Simulation summary

| Crystal | Symmetry | System | Method | Result |
|---|---|---|---|---|
| (10-10) rhombohedral CrAuTe2 surface | R-3m | thickness t = 5.7 Å | DFT-PBEsol | surface energy σ 0.5 J m⁻² |
| tetragonal GaAgPdPt | P4mm | - | r²SCAN+D3(BJ)+SOC | electronic density of states near the Fermi level (within about 0.4 eV) 0.253 states/eV per atom |